DFT results

We ran r²SCAN+rVV10 on a self-supporting (001)-cut sheet of tetragonal anatase (I41/amd) TiO2 made up of 6 layers of cations (2×2 cell, with 3 × (O replaced by 2 F) on each face per 57 Å² cell) (remark: not checked against measurements) and found that its diagonal component of the surface stress tensor along the 7.55 Å cell edge (tension positive) is 0.95 N/m, its diagonal component of the surface stress tensor perpendicular to the 7.55 Å lattice vector (tension taken as positive) is -1.11 N/m and its magnitude of the shear component of the surface stress along the 7.55 Å axis is 0.00 N/m.